amorphous HfO2 with 6.7 OH per 100 Å² of surface, reaction MoO2Cl2 → MoO2Cl* + Cl* at a full inhibitor layer of ethanol (bound by EtOH + OH* → C2H5O* + H2O; 5.9 per nm²), supercell area of 1.19 nm² by r2SCAN+rVV10 (remark: one patch of a glass that a learned potential made) -> transition-state Bader charge of the reacting Hf atom 2.64 e, transition-state Bader charge of the reacting O atom -1.16 e, transition-state Bader charge of the reacting Mo atom 2.57 e, transition-state Bader charge of the reacting Cl atom -0.71 e